First-principles data

Compound  Space group  Theory  Result
Cs2Pb2Ti2O7  P-3m1  r2SCAN  electron density of states mass 1.3 m_e; effective density of conduction states at 300 K 3.7e+19 per cm³; distance to the next conduction band 0.51 eV; hole mass 3.1 m_e; hole density of states mass 2.4 m_e; effective density of valence states at 300 K 9.4e+19 per cm³
CeCu6O8Cl  Fm-3m  r2SCAN  magnetic moment 0.06 μB/atom
Ni8SiB2  C2/m  r2SCAN  electrons per atom (filled shells, Ni 3d) 8.8; band centre from the Fermi level (filled shells, Ni 3d) -2.12 eV; electrons per atom (filled shells, Si 3p) 3.1; band centre from the Fermi level (filled shells, Si 3p) -4.78 eV; electrons per atom (filled shells, B 2p) 2.8; band centre from the Fermi level (filled shells, B 2p) -4.72 eV
Y6SnAs2Se3  C2/m  r2SCAN+rVV10  shear modulus 49.3 GPa; Young's modulus 122 GPa; Poisson ratio 0.24; density 5.73 g/cm³; hydrostatic bulk modulus 76.7 GPa; universal anisotropy index 0.86
NbVAu  Fmm2  r2SCAN  magnetic moment 0.00 μB/atom
Sc2Cr4Si5  Ibam  r2SCAN  log moment slope with log volume 5.52; hydrostatic bulk modulus 106 GPa
CsMnHP3O10  C2  r2SCAN+U  largest spin moment within a sphere 3.36 μB
SmRh2Si2  I4/mmm  r2SCAN  daylight through a 10 nm film 32 %; width of hyperbolic range 0.00 eV; mean interband ε2 from 800 to 2500 nm 32